SCAN predicts that a substitutional W impurity at the Ti site in Al2Ti (space group I4_1/amd) (1 out of 8) (remark: doubtful: it includes the strain energy of another functional's geometry) has a substitution energy of 1.44 eV.
r2SCAN predicts that C3Mo2Zr2 (space group R3m) has a density of states within about 0.2 eV of the Fermi level of 0.576 states/eV per atom.
r2SCAN predicts that MgSn3 (space group I4/mmm) has a density of states within about 0.4 eV of the Fermi level of 0.473 states/eV per atom.
r2SCAN gives In2BP3 (space group I-4m2) an energy of formation of -0.04 eV/atom.
PBEsol gives HgKSe (space group C2/m) a calculated smallest direct gap of 0.758 eV.
DD-RSH-CAM predicts that a neutral H interstitial in CsHgAlF6 (space group P312) (27-atom cell) has a calculated gap between filled and empty levels of 4.270 eV, a net spin moment of the cell of 1 μB and a largest spin moment on one atom of 0.558 μB.
optPBE-vdW predicts that a neutral Al-site vacancy (next to 6 Al, 2 Cu and 4 Mo) in Al10CuMo4Ni (space group Pmmm) (supercell size: 32 atoms) has a density of states within about 0.4 eV of the Fermi level of 0.609 states/eV per atom, a spin polarisation near the Fermi level of -12.63 %, a net spin moment of the cell of 1.671 μB and a largest spin moment on one atom of 0.367 μB.
PBEsol gives a substitutional Co impurity at the Ru site in Al4CuRu (space group I4/mmm) (1 out of 4) a density of states within about 0.4 eV of the Fermi level of 0.471 states/eV per atom.
LDA gives the (100) surface of CdHg2ZnS4 (space group I-42m) (11.5 Å film) an ionization energy of 6.22 eV.
r²SCAN+rVV10 predicts that Al3Ga4InN8 (space group Cm) has a calculated widest gap near the Fermi level of 2.337 eV and a calculated gap between filled and empty levels of 2.337 eV.
HSEsol gives a (10-11)-oriented Ag4In surface (space group R-3m) (10.3 Å thin film) (remark: doubtful: it includes the strain energy of another functional's geometry) a surface energy of 0.75 J/m2.
PET-OMat-S (machine-learned potential) gives a neutral Sn-on-Sc antisite defect (site 2 of 2) in N4Sc2SnZn (space group Pm) (vs. pure elements, 32 atoms/cell) a defect formation energy of 3.92 eV.
PBEsol gives a (101)-oriented AgBiF4 surface (space group P4/mmm) (9.8 Å thin film) an ionization energy of 6.21 eV.
HSE06 predicts that N substituting for O (3-fold site) in CaH2PbO2Br2 (space group Cm) (1 in 8) (remark: doubtful) has a calculated widest gap near the Fermi level of 2.110 eV.
HSE12s predicts that a (100)-oriented Ge2Ni2Zr surface (space group I4/mmm) (5.7 Å thin film) has a density of states within about 0.2 eV of the Fermi level of 0.547 states/eV per atom.
r2SCAN predicts that Sn2BiTaO6 (space group R3) has a calculated widest gap near the Fermi level of 2.393 eV and a calculated gap between filled and empty levels of 2.393 eV.
HSE06 predicts that a (110)-oriented AuCu2Zn surface (space group Pmmm) (8.7 Å thin film) has a density of states within about 0.2 eV of the Fermi level of 0.255 states/eV per atom.
HSE12s gives Ca substituting for Mg in MgRh2Pt (space group P4/mmm) (1 in 8) a density of states within about 0.4 eV of the Fermi level of 0.479 states/eV per atom.
HISS gives a (110)-oriented film of HfMnRhTi (thickness ~9 Å, Co replacing the outermost Mn atoms) a density of states within about 0.2 eV of the Fermi level of 0.303 states/eV per atom.
PBEsol predicts that L12 FeNi3 has a bulk modulus of 223 GPa.
r²SCAN+D3(BJ) gives a substitutional Sb impurity at the As site in AsP3 (space group Cm) (1 out of 12) a substitution energy of 0.32 eV.
PBEsol predicts that V4Mo5 (space group C2/m) has a volume of 14.2 Å³/atom.
r²SCANh gives Al substituting for Sc (4-fold site) in Sc2ZnO4 (space group R3m) (1 in 8) a calculated widest gap near the Fermi level of 4.686 eV and a calculated gap between filled and empty levels of 4.686 eV.
r²SCAN+rVV10 predicts that a substitutional Al impurity at the Fe site (next to 4 Fe and 8 Pd) in Fe3NiPd4 (space group C2/m) (1 out of 12) has a density of states within about 0.4 eV of the Fermi level of 0.643 states/eV per atom, a spin polarisation near the Fermi level of -61.49 %, a net spin moment of the cell of 43.75 μB and a largest spin moment on one atom of 3.493 μB.
r2SCAN gives a (100)-oriented Ca2HfO4 surface (space group Pbam) (14.2 Å thin film) a surface energy of 1.59 J/m2.
TM gives a (110)-oriented CaSnZn surface (space group F-43m) (11.7 Å thin film) a density of states within about 0.2 eV of the Fermi level of 0.183 states/eV per atom.
r²SCAN+SOC gives a (100)-oriented BMo surface (space group I4_1/amd) (6.2 Å thin film) a density of states within about 0.2 eV of the Fermi level of 0.612 states/eV per atom.
PBEsol+D3(BJ) gives a substitutional P impurity at the O site (next to 1 Te) in gamma-O2Te (space group P2_12_12_1) (1 out of 16) a net spin moment of the cell of 1 μB and a largest spin moment on one atom of 0.354 μB.
HSE03 predicts that a neutral Nb-on-Mo antisite defect (site 2 of 5) in Mo14NbW (space group P4/mmm) (supercell size: 32 atoms) has a density of states within about 0.4 eV of the Fermi level of 0.442 states/eV per atom.
PBEsol predicts that a neutral Pd-site vacancy (site 1 of 3) in Pd4SiSr (space group Pmma) (vs. pure elements, 24 atoms/cell) has a defect formation energy of 1.61 eV.
PBEsol predicts that a substitutional Ge impurity at the In site in Au2InZn2 (space group I4/mmm) (1 out of 5) has a substitution energy of 0.53 eV.
LDA gives a substitutional Mg impurity at the In site (site 2 of 2) in BiIn3Te4 (space group Pmmn) (1 out of 12) (remark: doubtful: it includes the strain energy of another functional's geometry) a substitution energy of -0.91 eV.